Calculated properties

When N on O's site in amorphous In-Ga oxide (In:Ga = 3:1) (at an O site originally bonded to In at 2.14 Å, In at 2.19 Å, In at 2.28 Å, Fermi level at the conduction band minimum, against ½N2 and ½O2) is calculated with HSE06 (relaxed in HSE06) (remark: a learned potential made the glass; not checked against measurements, and a related check on crystals missed; one site in one model), the formation energy of the defect in the +1 charge state is 4.74 eV, the formation energy of the defect in the 0 charge state is 4.70 eV and the formation energy of the defect in the -1 charge state is 4.16 eV. When the CFO adsorbate on Ir(211) is calculated with r2SCAN+rVV10//rev-vdW-DF2 (remark: the same calculation in rev-vdW-DF2 missed its lab check), the energy of formation from H2O(g), CH4(g), HF(g) and H2(g) is 0.97 eV. We ran DD-PBE0 on a substitutional nitrogen impurity (N_O) in amorphous In-Ga-Zn-O of composition In:Ga:Zn = 3:1:2 (O position with first-shell In at 2.08, 2.09, 2.12 Å in the undefected host, EF at the CB minimum, (1/2)N2 and (1/2)O2 as energy references) (remark: a learned potential made the glass; not checked against measurements, and a related check on crystals missed; a single hole may be bound too weakly; one site in one model) and found that its formation energy of the defect in the 0 charge state is 4.51 eV. When interstitial F in a non-crystalline In-Ga-Zn mixed oxide (In:Ga:Zn = 3:2:1 by moles of metal) (fluoride site at q = -1, bond lengths F–Zn 2.00 and 2.40 Å, F–In 2.26 Å, EF at the CBM, referenced to ½F2) is calculated with DD-PBE0 (remark: a learned potential made the glass; not checked against measurements; one site in one model), the formation energy of the defect in the -1 charge state is -3.49 eV. When adsorbed SiFI2 on silicon-terminated MoSi2(10-11) (hexagonal polymorph) is calculated with r2SCAN+rVV10//rev-vdW-DF2 (remark: the same calculation in rev-vdW-DF2 missed its lab check; an adsorbate has partly split), the energy of formation from HF(g), SiH4(g), HI(g) and H2(g) is -3.88 eV. We ran HSE06 (relaxed in HSE06) on an intact O2 molecule in the interstitial space of amorphous In–Ga–Zn oxide (In/Ga/Zn = 4/1/1) (void-adjacent site where it sits as triplet O2 in charge state 0, neither O bonded to a metal, EF at the CBM, relative to O2 gas) (remark: a learned potential made the glass; not checked against measurements, and a related check on crystals missed; without dispersion; one site in one model) and found that its formation energy of the defect in the 0 charge state is 0.62 eV, its formation energy of the defect in the -1 charge state is 0.05 eV and its formation energy of the defect in the -2 charge state is 0.17 eV. We ran r2SCAN+rVV10//rev-vdW-DF2 on Ru(hfac)2 adsorbed on Ru(0001) (hfac: hexafluoroacetylacetonate) (remark: the same calculation in rev-vdW-DF2 missed its lab check) and found that its E_f [Ru(s)/H2O(g)/CH4(g)/HF(g)/H2(g) references] is 16.81 eV. We ran RPBE on the Mo vacancy on bcc Mo(211) (ideal cut) (remark: not checked against measurements) and found that its formation energy, with the bulk as the reference state is 0.79 eV. When the Ti(CH3)2/TiSi2(021) adsorption system (C49 phase, Si outermost layer, axes ordered a < c < b) is calculated with RPBE//rev-vdW-DF2 (remark: the same calculation in rev-vdW-DF2 missed its lab check; a bond is so stretched that an adsorbate may be little more than its pieces), the formation energy (reference species: Ti(s), CH4(g), H2(g)) is 0.78 eV. We ran rev-vdW-DF2 on TiCpCl adsorbed on Al-terminated γ-TiAl(110) (remark: this method missed its lab check) and found that its formation energy referenced to solid Ti and gas-phase CH4, HCl and H2 is 2.22 eV. When the CH2C(O)CHC(CH)O adsorbate on Pt(111) is calculated with rev-vdW-DF2 (remark: this method missed its lab check), the E_f [CH4(g)/H2O(g)/H2(g) reference] is 6.02 eV. When the Rh(CH3)(PF3)2 adsorbate on Rh(111) is calculated with RPBE//rev-vdW-DF2 (remark: the same calculation in rev-vdW-DF2 missed its lab check), the E_f [Rh(s)/CH4(g)/HF(g)/PH3(g)/H2(g) references] is -2.07 eV. We ran HISS on fluorine incorporated in place of oxygen in a low-density amorphous InGaZnO4 network (mass density 5.53 g/cm³) (O position, pre-defect bond distances (Å): 1.90 (Ga), 2.02 (Zn), 2.11 (In), 2.12 (Zn), EC − EF = 0, ref. ½F2 and ½O2) (remark: a learned potential made the glass; not checked against measurements; one site in one model) and found that its formation energy of the defect in the +1 charge state is -0.48 eV. We ran r2SCAN+rVV10//rev-vdW-DF2 on the CH3N(C)CHCN(CH)CH3 adsorbate on Co(0001) (remark: the same calculation in rev-vdW-DF2 missed its lab check) and found that its E_f [CH4(g)/NH3(g)/H2(g) reference] is 8.44 eV. We ran r2SCAN+rVV10//rev-vdW-DF2 on adsorbed Ti(NH)I3 on N/Ti-terminated TiN(100) (remark: the same calculation in rev-vdW-DF2 missed its lab check) and found that its formation energy referenced to solid Ti and gas-phase HI, NH3 and H2 is -8.11 eV. When adsorbed CH3CH(CH2)NC(CH3)NCH(CH3)CH3 on Al/Co-terminated CoAl(110) is calculated with RPBE//rev-vdW-DF2 (remark: the same calculation in rev-vdW-DF2 missed its lab check), the E_f [CH4(g)/NH3(g)/H2(g) reference] is 9.02 eV. When H at an interstitial site in amorphous Ga-Zn oxide (Ga:Zn = 2:1 at. ratio) (mean over 3 sites with 2 Zn around the site, Fermi level at the conduction band minimum, against ½H2) is calculated with HSE06 (remark: a learned potential made the glass; not checked against measurements), the DFE in charge state -1 (hydride only in charge state -1) is 0.09 eV. We ran r²SCAN on N_O in a-In2O3 (O position with first-shell In at 2.04, 2.05, 2.10 Å in the undefected host, EF at the CB minimum, (1/2)N2 and (1/2)O2 as energy references) (remark: a learned potential made the glass; not checked against measurements, and a related check on crystals missed; one site in one model; may include the glass's own relaxation) and found that its formation energy of the defect in the +1 charge state is 4.15 eV and its formation energy of the defect in the -1 charge state is 4.37 eV. When CHCHCHCHCH on the Ni/Si-terminated NiSi(010) surface (b < a < c setting) is calculated with optB88-vdW//rev-vdW-DF2 (remark: the same calculation in rev-vdW-DF2 missed its lab check; the surface itself rearranges), the E_form using CH4 gas and H2 gas as references is 4.55 eV. We ran rev-vdW-DF2 on O adatom on the Si-terminated (110) surface of Mo3Si (remark: this method missed its lab check) and found that its E_form using H2O gas and H2 gas as references is -0.66 eV. When Cu-precovered (21.9 nm⁻²), Al-terminated θ-CuAl2(001) with adsorbed AlH(CH3) (surface cell area 1.46 nm²) is calculated with r2SCAN+rVV10//rev-vdW-DF2 (remark: the same calculation in rev-vdW-DF2 missed its lab check on clean surfaces; the surface itself rearranges; a bond is so stretched that an adsorbate may be little more than its pieces; the layer rearranges into a lower form than its reference; an adsorbed state may be short-lived; the layer has a lower arrangement that the search missed; the layer is metastable), the formation energy using bulk aluminum and the gas-phase CH4 molecule as references is -1.22 eV and the ΔΔE_ads vs. clean surface (positive = weaker binding) is -1.26 eV. We ran HISS on interstitial O near the interface of SiO2 on Si(001) under 1.5% biaxial compression (6.0 Å into the amorphous SiO2 from interface 1, bonded to 2 Si at charge 0, bonded to 2 Si at charge -2, Fermi level at the VBM of Si, against O2 molecules) (remark: one site in one model; probably a metastable form; not checked against measurements) and found that its formation energy, charge state -1 is 1.97 eV. We ran HISS on substitutional N on the O site in amorphous In-Ga-O (In:Ga = 1:1) (for EF at the conduction band minimum and ½N2 and ½O2 reservoirs, at the oxygen site formerly bound to gallium at 1.88 and 1.90 Å and indium at 2.18 Å) (remark: a learned potential made the glass; not checked against measurements, and a related check on crystals missed; one site in one model; may include the glass's own relaxation) and found that its formation energy of the defect in the +1 charge state is 5.03 eV and its formation energy of the defect in the -1 charge state is 3.39 eV. When O* on Cu(111) is calculated with rev-vdW-DF2 (remark: this method missed its lab check), the E_form using H2O gas and H2 gas as references is 0.68 eV. When a substitutional fluorine impurity (F_O) in amorphous In-Ga-Zn-O of composition In:Ga:Zn = 2:1:2 (on O site, pre-defect bond distances 1.90 Å to Ga and 2.05/2.05/2.05 Å to Zn, EC − EF = 0, w.r.t. ½F2 and ½O2) is calculated with HISS (remark: a learned potential made the glass; not checked against measurements; one site in one model; includes a lasting rearrangement of the glass), the formation energy of the defect in the -1 charge state is 1.23 eV. When AlHBr adsorbed on Al-terminated Al3Ti(110) is calculated with rev-vdW-DF2 (remark: this method missed its lab check), the formation energy using bulk aluminum and the gas-phase HBr molecule as references is -1.93 eV. When O at an interstitial site in amorphous In-Zn oxide (In:Zn = 1:1 at. ratio) (at a site where it rests at charge 0 as a peroxide ion, with O bonded to Zn at 2.16 Å, In at 2.18 Å, In at 2.30 Å, and O bonded to Zn at 2.16 Å, In at 2.16 Å, In at 2.39 Å, Fermi level at the conduction band minimum, against ½O2) is calculated with DD-PBE0 (remark: a learned potential made the glass; not checked against measurements, and a related check on crystals missed; one site in one model), the formation energy of the defect in the 0 charge state is 0.93 eV and the formation energy of the defect in the -2 charge state is -1.06 eV. We ran r²SCAN on interstitial O in amorphous In-Zn oxide (In:Zn = 1:3) (at a site where it rests at charge 0 as a peroxide ion, with O bonded to Zn at 2.00 Å, Zn at 2.08 Å, Zn at 2.22 Å, and O bonded to Zn at 2.04 Å, In at 2.13 Å, Zn at 2.13 Å, Fermi level at the conduction band minimum, against ½O2) (remark: a learned potential made the glass; not checked against measurements, and a related check on crystals missed; a single hole may be bound too weakly; one site in one model; a lower form of another sort isn't counted) and found that its formation energy of the defect in the -1 charge state is 0.47 eV. When SiCl2CH2CHCH2 adsorbed on Ni-terminated δ-Ni2Si(100) (axes b < a < c) is calculated with optB88-vdW//rev-vdW-DF2 (remark: the same calculation in rev-vdW-DF2 missed its lab check), the energy of formation from CH4(g), SiH4(g), HCl(g) and H2(g) is -1.25 eV. When adsorbed AlI2 on Al/Sc-terminated Al3Sc(111) is calculated with rev-vdW-DF2 (remark: this method missed its lab check), the formation energy (reference species: Al(s), HI(g), H2(g)) is -3.38 eV. When CH3NH adsorbed on N-terminated ε-TaN(10-11) is calculated with optB88-vdW//rev-vdW-DF2 (remark: the same calculation in rev-vdW-DF2 missed its lab check), the E_f [CH4(g)/NH3(g)/H2(g) reference] is -1.11 eV. When B adatom on the Si-terminated (10-12) surface of NbSi2 is calculated with RPBE//rev-vdW-DF2 (remark: the same calculation in rev-vdW-DF2 missed its lab check), the E_form using BH3 gas and H2 gas as references is -0.95 eV.